First-principles data

monoclinic hafnium oxide, (S_O + Ti_Hf) complex, charge +4, at a 3-fold site of O, C1 symmetry, local vibrational mode: the highest of 2, mainly a stretch of O-S by PBEsol at r²SCAN's lattice (remark: its lab check passed, but had no case like this) => harmonic wavenumber 900 cm-1
low-cristobalite SiO₂(101) (single-silanol coverage: 4.9 nm⁻²), band of the O-H stretch of OH bonded to Si (one mode per cell) at the reacting site before the step O-MoOCl3* + H2O → O-MoOCl2(OH)* + HCl (earlier: MoOCl4 binds at O-H and loses Cl as HCl), supercell cross-section 1.6 nm² by rev-vdW-DF2 (remark: such values missed their lab check in r2SCAN+rVV10) => harmonic wavenumber 3677 cm-1
wurtzite GaN (P63mc), Zn on Ga's site next to interstitial F, charge -1, Cs symmetry, local vibrational mode: the highest of 6, mostly of atoms other than the defect's F by PBEsol at r²SCAN's lattice (remark: may lie within the host's longitudinal optical band) => harmonic wavenumber 746 cm-1
β-Si₃N₄(0001) surface terminated with 6.0 NH₂ and 6.0 NH per nm², band of the Si-N stretch of NH2 bonded to Si (mixed with the motion of the slab's own bonds; rock of NH2 bonded to Si; 5 modes per cell) at the reacting site after the step N-H* + HfI4 → N-HfI3* + HI, supercell cross-section 1.5 nm² by r²SCAN+rVV10 (remark: such values missed their lab check in r2SCAN+rVV10; the product may have lower forms) => harmonic wavenumber (intensity-weighted mean) 857 cm-1, harmonic wavenumber with D in place of H 799 cm-1
bixbyite In₂O₃(111) hydroxylated to 3.4 bridging OH groups per nm², band of the O-H stretch of weakly hydrogen-bonded OH bonded to three In (one mode per cell) at the reacting site after the step O-H* + HfCl4 → O-HfCl3* + HCl, supercell cross-section 1.8 nm² by r²SCAN+rVV10 (remark: such values missed their lab check in r2SCAN+rVV10; the product may have lower forms) => harmonic wavenumber 3647 cm-1, harmonic wavenumber with D in place of H 2656 cm-1
H-passivated Si(100)-2×1 surface made up of H–Si–Si–H dimers, band of the bend of CH bonded to two C and Hf (mixed with the C-C stretch of CH bonded to two C and Hf; the 3rd highest in wavenumber of 6 such; 6 modes per cell) at the reacting site after the step Si-H* + Hf(MeCp)2Me(OMe) → Si-Hf(MeCp)2(OMe)* + CH4, supercell cross-section 1.2 nm² by DFT (PBEsol) (remark: the product may have lower forms) => harmonic wavenumber (intensity-weighted mean) 1035 cm-1
aluminum nitride, (B_Al + Nᵢ) complex, charge +3, Cs symmetry, local vibrational mode: the 3rd highest of 5, shared by the defect's N and B by RPBE at r²SCAN's lattice (remark: the structure may be metastable in r2SCAN) => harmonic wavenumber 1169 cm-1
hydroxylated α-Al₂O₃(0001) surface with 15.3 bridging OH groups per nm², band of the bend of OH bonded to two Al and Zn (the 3rd highest in wavenumber of 3 such; 2 modes per cell) at the reacting site after the step O-SiMe3* + ZnEt2 → O-ZnEt* + SiMe3Et (earlier: SiMe3(NMe2) binds at O-H and loses NMe2 as HNMe2), supercell cross-section 1.4 nm² by DFT (PBEsol) (remark: such values missed their lab check in r2SCAN+rVV10; another conformer than in r2SCAN+rVV10; the product may have lower forms) => harmonic wavenumber (intensity-weighted mean) 851 cm-1